Relaxed structures from a DFT study of Zr on Zn's site in MgZn7Se8 (F-43m)

They can include metastable forms and reference structures, such as a clean host or a free molecule. Learned potentials proposed many of the starting structures, and made any amorphous part.

A periodic cell (Mg8Se64Zn55Zr, charge +1, atomic moments summing to 0.7 μB), relaxed in r2SCAN:
128
Lattice="-11.4043 0 11.4043 0 11.4043 11.4043 -11.4043 11.4043 0" pbc="T T T"
Zn -2.847 2.856 0.006
Mg -5.701 5.699 0.016
Zn -8.553 8.552 0.006
Mg -11.402 11.402 0.002
Zn -2.842 0.018 2.845
Zn -0.005 2.856 2.849
Zn -11.394 8.555 2.848
Zn -8.56 11.391 2.844
Zn -5.702 2.86 2.857
Zn -8.548 5.702 2.856
Zn -2.854 5.709 2.856
Zn -5.701 8.55 2.855
Se -4.274 4.278 4.277
Se -7.127 7.127 4.277
Se -9.978 9.974 4.28
Se -12.826 12.836 4.28
Mg -5.701 0.011 5.704
Zn -8.548 2.859 5.703
Zn -2.855 2.859 5.704
Mg -11.389 5.699 5.704
Zn -5.702 5.704 5.704
Mg -0.013 5.7 5.705
Zn -2.853 8.549 5.703
Zn -14.193 8.621 5.677
Zn -8.549 8.55 5.704
Zn -11.402 11.409 5.696
Mg -5.701 11.387 5.704
Zn -8.615 14.192 5.675
Se -7.128 4.278 7.131
Se -4.275 7.127 7.13
Se -12.816 9.999 7.141
Se -9.989 12.813 7.142
Se -9.946 7.163 7.162
Se -7.161 9.942 7.164
Se -15.648 12.867 7.161
Se -12.863 15.645 7.164
Zn -2.854 5.702 8.55
Zn -11.393 8.558 8.548
Zn -8.559 0.018 8.562
Zn -11.395 2.853 8.56
Zn -5.701 2.859 8.55
Zn -14.206 5.681 8.602
Zn -8.549 5.709 8.551
Zn -5.703 8.55 8.551
Zn -17.132 8.619 8.613
Zn -0.008 8.555 8.559
Zn -14.255 11.43 8.553
Zn -8.55 11.389 8.554
Zn -2.844 11.392 8.561
Zn -5.675 14.194 8.613
Zn -11.414 14.259 8.551
Zn -8.601 17.143 8.602
Se -7.16 7.163 9.95
Se -9.945 9.944 9.948
Se -15.644 15.646 9.947
Se -9.976 4.283 9.982
Se -12.824 7.141 9.984
Se -15.667 9.996 9.99
Se -4.277 9.973 9.982
Se -18.529 12.836 9.983
Se -7.138 12.814 9.991
Se -12.857 12.866 9.951
Se -9.978 15.671 9.981
Se -12.829 18.524 9.981
Zn -8.553 2.857 11.402
Zn -11.402 5.706 11.407
Mg -5.701 5.7 11.393
Zn -14.26 8.556 11.415
Zn -8.547 8.556 11.396
Zn -2.848 8.553 11.399
Zn -17.113 11.406 11.405
Mg -11.403 11.402 11.406
Zn -5.693 11.408 11.405
Zn -14.257 14.258 11.396
Zn -8.549 14.259 11.415
Zn -11.401 17.107 11.404
Se -12.829 4.283 12.832
Se -9.98 7.14 12.831
Se -18.529 9.972 12.829
Se -7.14 9.998 12.82
Se -15.667 12.811 12.82
Se -4.277 12.837 12.83
Se -12.823 15.671 12.828
Se -9.976 18.525 12.83
Se -15.646 7.162 12.862
Se -12.861 9.943 12.863
Se -21.345 12.87 12.867
Se -9.948 12.867 12.86
Se -7.162 15.646 12.865
Se -18.558 15.654 12.871
Se -15.656 18.561 12.867
Se -12.867 21.343 12.869
Zn -8.597 5.681 14.214
Zn -5.677 8.621 14.198
Zn -17.132 14.191 14.197
Zn -14.203 17.143 14.207
Zn -11.414 8.557 14.264
Zn -14.253 11.388 14.261
Zn -8.552 11.43 14.258
Zn -11.392 14.257 14.261
Se -12.86 7.162 15.649
Se -15.645 9.941 15.648
Se -18.565 12.851 15.648
Se -15.6 15.577 15.61
Se -9.943 15.646 15.647
Se -18.591 18.632 15.629
Se -15.643 21.361 15.646
Se -9.99 9.998 15.671
Se -12.813 12.81 15.674
Se -7.159 12.867 15.651
Se -21.347 15.654 15.653
Se -12.86 18.561 15.656
Zn -8.613 8.621 17.135
Zn -11.401 11.405 17.12
Zn -14.192 14.191 17.135
Zr -17.103 17.084 17.116
Se -12.828 9.973 18.533
Se -9.978 12.835 18.534
Se -15.646 12.852 18.567
Se -18.613 15.573 18.607
Se -12.863 15.651 18.564
Se -21.35 18.562 18.559
Se -15.614 18.637 18.593
Se -18.568 21.361 18.57
Se -12.864 12.868 21.349
Se -15.651 15.654 21.347
Se -18.554 18.559 21.35
Se -21.344 21.344 21.347

A periodic cell (Mg4Se32Zn27Zr, charge +2), relaxed in HSE06 with forces of up to 0.12 eV/Å left:
64
Lattice="0 11.4043 0 -11.4043 0 0 0 0 11.4043" pbc="T T T"
Zn -2.844 2.838 0.001
Zn -8.566 8.558 0
Zn -2.846 8.559 0.003
Se -4.268 1.417 1.418
Se -7.154 4.249 1.433
Se -1.418 4.268 1.413
Se -9.986 7.135 1.417
Se -4.249 7.157 1.443
Se -7.136 9.986 1.412
Se -1.455 9.95 1.449
Se -9.946 1.459 1.452
Zn -5.777 2.767 2.767
Zn -0.004 2.839 2.84
Zn -8.639 5.625 2.765
Zn -2.777 5.757 2.771
Zn -5.649 8.627 2.773
Zn -0.01 8.557 2.841
Zn -8.565 11.4 2.837
Zn -2.847 11.394 2.843
Se -7.16 1.437 4.243
Se -9.966 4.243 4.244
Se -4.224 4.209 4.219
Se -7.195 7.179 4.219
Se -1.449 7.156 4.244
Se -4.249 9.955 4.245
Se -1.421 1.418 4.263
Se -9.986 9.983 4.261
Zn -8.627 2.775 5.632
Zn -2.778 8.625 5.645
Mg -5.698 0.001 5.695
Zn 0.001 0 5.696
Zr -5.678 5.724 5.674
Mg 0.001 5.706 5.693
Zn -2.77 2.767 5.772
Zn -8.637 8.633 5.77
Se -9.98 1.422 7.13
Se -7.151 4.252 7.146
Se -7.155 9.965 7.149
Se -1.418 9.986 7.132
Se -4.247 1.439 7.155
Se -1.437 4.249 7.151
Se -9.966 7.157 7.154
Se -4.224 7.178 7.191
Zn -5.637 2.778 8.623
Zn 0 2.841 8.557
Zn -2.77 5.626 8.635
Zn -8.627 5.766 8.619
Zn -5.778 8.632 8.633
Zn -0.003 8.56 8.56
Zn -8.561 11.402 8.556
Zn -2.844 11.4 8.56
Se -1.456 1.456 9.943
Se -9.947 9.947 9.943
Se -7.135 1.423 9.975
Se -4.248 4.244 9.963
Se -9.98 4.269 9.975
Se -1.421 7.137 9.981
Se -7.161 7.156 9.961
Se -4.268 9.983 9.981
Mg -11.4 0.003 11.398
Zn -5.702 0.001 11.399
Zn -8.561 2.843 11.398
Zn -11.402 5.702 11.398
Mg -5.699 5.707 11.398

A periodic cell (Mg4Se32Zn27Zr, charge +1, net moment 1 μB), relaxed in HSE06:
64
Lattice="0 11.4043 0 -11.4043 0 0 0 0 11.4043" pbc="T T T"
Zn -8.563 2.845 -0.001
Zn -2.851 8.548 0.004
Se -4.271 1.407 1.403
Se -9.954 1.457 1.449
Se -7.158 4.246 1.445
Se -1.422 4.265 1.413
Se -9.992 7.128 1.412
Se -1.454 9.944 1.444
Se -7.146 9.99 1.399
Se -4.251 7.152 1.454
Zn -5.742 2.779 2.788
Zn -0.003 2.843 2.843
Zn -8.608 5.664 2.796
Zn -2.813 5.717 2.805
Zn -0.014 8.547 2.84
Zn -5.681 8.616 2.786
Zn -8.572 11.396 2.835
Zn -2.845 11.395 2.834
Se -7.17 1.434 4.235
Se -9.954 4.241 4.242
Se -4.214 4.155 4.204
Se -7.21 7.231 4.191
Se -1.461 7.152 4.242
Se -4.245 9.956 4.235
Se -1.413 1.408 4.258
Se -10.001 9.986 4.258
Mg -5.703 0 5.695
Zn -8.613 2.782 5.669
Zn -2.797 2.778 5.733
Zr -5.693 5.716 5.681
Mg 0.001 5.7 5.693
Zn -8.616 8.613 5.728
Zn -2.795 8.615 5.673
Zn -0.003 11.401 5.693
Se -9.998 1.41 7.133
Se -1.454 4.246 7.147
Se -1.408 9.991 7.135
Se -4.243 1.435 7.163
Se -7.189 4.175 7.18
Se -9.952 7.152 7.152
Se -4.201 7.232 7.202
Se -7.164 9.96 7.154
Zn -5.678 2.783 8.605
Zn -0.01 2.843 8.55
Zn -8.603 5.719 8.593
Zn -2.806 5.662 8.599
Zn -0.001 8.547 8.553
Zn -5.739 8.611 8.608
Zn -8.569 11.397 8.558
Zn -2.843 11.394 8.565
Se -1.457 1.456 9.946
Se -4.251 4.24 9.947
Se -7.163 7.15 9.945
Se -9.953 9.939 9.943
Se -7.147 1.411 9.987
Se -9.989 4.264 9.978
Se -1.422 7.13 9.981
Se -4.27 9.986 9.992
Zn -2.853 2.84 11.399
Mg -5.703 5.7 11.398
Zn -0.006 5.694 11.399
Zn -8.565 8.545 11.396
Mg -11.402 11.403 11.396
Zn -5.71 11.401 11.397

A periodic cell (Mg4Se32Zn27Zr, net moment 2 μB), relaxed in HSE06:
64
Lattice="0 11.4043 0 -11.4043 0 0 0 0 11.4043" pbc="T T T"
Zn -8.554 2.85 0.005
Zn -2.849 8.554 0.004
Se -4.266 1.405 1.401
Se -7.155 4.248 1.449
Se -1.406 4.262 1.4
Se -9.999 7.137 1.401
Se -7.142 9.998 1.4
Se -1.45 9.954 1.446
Se -9.949 1.455 1.451
Se -4.244 7.16 1.453
Zn -8.557 0.001 2.846
Zn -11.403 2.847 2.847
Zn -5.701 2.811 2.808
Zn -8.592 5.703 2.808
Zn -2.811 5.697 2.807
Zn -5.706 8.593 2.807
Zn -0.008 8.553 2.844
Zn -2.85 11.396 2.844
Se -7.16 1.455 4.238
Se -9.949 4.244 4.239
Se -4.174 4.175 4.169
Se -7.229 7.23 4.169
Se -1.456 7.159 4.24
Se -4.245 9.948 4.24
Se -1.407 1.405 4.261
Se -9.998 9.997 4.261
Mg -5.7 0.004 5.695
Zn -8.6 2.804 5.698
Zn -2.811 2.812 5.697
Mg -11.4 5.704 5.695
Zr -5.704 5.7 5.701
Zn -8.592 8.592 5.697
Zn -2.811 8.593 5.701
Zn -0.002 11.402 5.696
Se -10 1.404 7.136
Se -1.405 9.999 7.136
Se -4.244 1.456 7.155
Se -7.239 4.165 7.231
Se -1.452 4.249 7.151
Se -9.948 7.16 7.155
Se -4.173 7.231 7.224
Se -7.155 9.951 7.151
Zn -0.008 2.849 8.549
Zn -8.554 11.396 8.549
Zn -2.852 0.002 8.552
Zn -5.705 2.805 8.594
Zn -8.598 5.698 8.594
Zn -2.811 5.703 8.588
Zn -11.402 8.552 8.552
Zn -5.701 8.592 8.588
Se -1.456 1.456 9.943
Se -4.245 4.244 9.944
Se -7.159 7.159 9.943
Se -9.948 9.947 9.943
Se -7.142 1.405 9.995
Se -9.999 4.261 9.994
Se -1.406 7.138 9.995
Se -4.266 9.998 9.995
Mg -11.399 0.004 11.394
Zn -2.853 2.847 11.396
Mg -5.699 5.704 11.398
Zn -0.001 5.7 11.401
Zn -8.557 8.55 11.396
Zn -5.703 11.402 11.401

A periodic cell (Mg4Se32Zn27Zr, charge +2), relaxed in DD-RSH-CAM with forces of up to 0.13 eV/Å left:
64
Lattice="0 11.4043 0 -11.4043 0 0 0 0 11.4043" pbc="T T T"
Zn -2.845 2.839 -0.001
Zn -2.848 8.558 0.005
Se -4.267 1.418 1.42
Se -9.952 1.453 1.446
Se -7.145 4.258 1.428
Se -1.419 4.267 1.414
Se -9.986 7.136 1.42
Se -4.257 7.148 1.44
Se -7.137 9.984 1.413
Se -1.448 9.957 1.442
Zn -5.776 2.77 2.77
Zn -0.002 2.841 2.841
Zn -8.635 5.626 2.769
Zn -2.779 5.756 2.773
Zn -5.65 8.624 2.776
Zn -0.012 8.556 2.842
Zn -8.563 11.402 2.838
Zn -2.848 11.392 2.844
Se -4.23 4.216 4.226
Se -7.188 7.172 4.226
Se -7.152 1.432 4.251
Se -1.423 1.419 4.262
Se -9.971 4.251 4.253
Se -1.446 7.147 4.253
Se -9.985 9.981 4.26
Se -4.258 9.958 4.254
Zn -8.623 2.779 5.633
Zn -2.781 8.622 5.646
Mg -5.697 0.002 5.694
Zn 0.001 0.001 5.696
Zr -5.68 5.722 5.676
Mg 0.001 5.707 5.692
Zn -2.773 2.77 5.771
Zn -8.634 8.63 5.768
Se -9.979 1.423 7.131
Se -4.256 1.435 7.147
Se -7.147 4.256 7.142
Se -1.432 4.258 7.141
Se -9.971 7.148 7.146
Se -7.145 9.97 7.14
Se -1.419 9.985 7.133
Se -4.231 7.171 7.184
Zn -5.638 2.781 8.62
Zn -0.002 2.842 8.555
Zn -2.773 5.626 8.632
Zn -8.623 5.764 8.615
Zn -5.777 8.629 8.63
Zn -0.001 8.56 8.559
Zn -8.56 11.4 8.554
Zn -2.845 11.402 8.559
Se -1.45 1.45 9.949
Se -9.952 9.953 9.95
Se -7.136 1.424 9.973
Se -9.979 4.268 9.973
Se -4.256 4.252 9.968
Se -7.154 7.147 9.965
Se -1.422 7.138 9.98
Se -4.268 9.981 9.98
Mg -11.399 0.004 11.398
Zn -5.702 0.002 11.398
Zn -8.559 2.844 11.4
Zn -11.402 5.702 11.397
Mg -5.698 5.708 11.398
Zn -8.564 8.557 11.403

A periodic cell (Mg4Se32Zn27Zr, charge +1, net moment 1 μB), relaxed in DD-RSH-CAM with forces of up to 0.11 eV/Å left:
64
Lattice="0 11.4043 0 -11.4043 0 0 0 0 11.4043" pbc="T T T"
Zn -8.562 2.847 0.001
Zn -2.851 8.547 0.005
Se -4.271 1.407 1.403
Se -9.96 1.45 1.443
Se -7.15 4.255 1.439
Se -1.424 4.264 1.414
Se -9.991 7.128 1.413
Se -4.258 7.144 1.449
Se -7.148 9.989 1.399
Se -1.447 9.951 1.438
Zn -5.743 2.781 2.788
Zn -0.002 2.844 2.843
Zn -8.605 5.666 2.799
Zn -2.815 5.715 2.807
Zn -0.015 8.547 2.84
Zn -5.681 8.615 2.786
Zn -8.571 11.397 2.835
Zn -2.846 11.394 2.834
Se -7.163 1.429 4.242
Se -9.959 4.248 4.25
Se -4.22 4.158 4.21
Se -1.456 7.144 4.249
Se -7.204 7.227 4.198
Se -4.252 9.961 4.243
Se -1.414 1.408 4.257
Se -10.001 9.985 4.257
Mg -5.702 0.001 5.694
Zn -8.612 2.784 5.669
Zn -2.797 2.78 5.734
Mg -11.403 5.701 5.692
Zr -5.694 5.716 5.681
Zn -8.615 8.612 5.728
Zn -2.795 8.614 5.672
Zn -0.003 11.401 5.693
Se -9.998 1.41 7.135
Se -1.448 4.255 7.14
Se -9.957 7.144 7.146
Se -7.156 9.966 7.147
Se -1.408 9.99 7.136
Se -4.25 1.43 7.156
Se -7.185 4.178 7.175
Se -4.207 7.228 7.196
Zn -0.011 2.844 8.549
Zn -5.678 2.785 8.605
Zn -8.599 5.717 8.59
Zn -2.808 5.664 8.596
Zn 0 8.546 8.553
Zn -5.739 8.61 8.607
Zn -8.568 11.396 8.557
Zn -2.844 11.395 8.565
Se -9.959 9.945 9.95
Se -7.148 1.411 9.987
Se -1.45 1.45 9.952
Se -4.258 4.248 9.953
Se -9.989 4.263 9.978
Se -7.156 7.142 9.95
Se -1.423 7.129 9.981
Se -4.269 9.986 9.993
Mg -11.402 -0.001 11.395
Zn -2.854 2.841 11.398
Mg -5.702 5.701 11.397
Zn -0.006 5.694 11.399
Zn -8.565 8.544 11.395
Zn -5.711 11.401 11.397

A periodic cell (Mg4Se32Zn27Zr, net moment 2 μB), relaxed in DD-RSH-CAM:
64
Lattice="0 11.4043 0 -11.4043 0 0 0 0 11.4043" pbc="T T T"
Zn -8.553 2.85 0.006
Zn -2.848 8.555 0.005
Se -9.954 1.449 1.445
Se -4.266 1.405 1.402
Se -7.149 4.255 1.443
Se -1.407 4.261 1.401
Se -9.999 7.138 1.402
Se -4.25 7.154 1.447
Se -7.142 9.996 1.4
Se -1.444 9.96 1.439
Zn -8.558 0.001 2.845
Zn -11.402 2.846 2.846
Zn -5.702 2.812 2.808
Zn -8.592 5.702 2.808
Zn -2.811 5.699 2.808
Zn -5.705 8.593 2.808
Zn -0.01 8.554 2.842
Zn -2.85 11.394 2.843
Se -7.155 1.449 4.244
Se -9.955 4.249 4.245
Se -4.174 4.173 4.17
Se -7.23 7.23 4.17
Se -1.45 7.153 4.246
Se -4.25 9.954 4.246
Se -1.408 1.405 4.26
Se -9.999 9.996 4.26
Mg -5.699 0.005 5.694
Zn -8.6 2.804 5.697
Zn -2.81 2.812 5.698
Mg -11.399 5.705 5.694
Zr -5.704 5.7 5.702
Zn -8.592 8.594 5.698
Zn -2.811 8.593 5.7
Zn -0.003 11.4 5.695
Se -10.001 1.403 7.136
Se -4.25 1.451 7.15
Se -1.447 4.256 7.144
Se -9.953 7.154 7.15
Se -7.148 9.957 7.144
Se -1.406 9.998 7.137
Se -7.239 4.164 7.232
Se -4.173 7.231 7.227
Zn -0.01 2.849 8.548
Zn -8.554 11.394 8.548
Zn -2.852 0.003 8.552
Zn -5.705 2.806 8.594
Zn -8.598 5.698 8.594
Zn -2.811 5.703 8.589
Zn -11.401 8.552 8.552
Zn -5.701 8.593 8.589
Se -1.45 1.45 9.949
Se -4.251 4.251 9.949
Se -7.153 7.153 9.948
Se -9.954 9.953 9.949
Se -7.143 1.404 9.995
Se -10 4.26 9.995
Se -1.406 7.139 9.995
Se -4.265 9.998 9.995
Mg -11.399 0.005 11.393
Zn -2.853 2.846 11.395
Mg -5.698 5.705 11.398
Zn -0.002 5.7 11.401
Zn -8.557 8.55 11.394
Zn -5.703 11.401 11.401
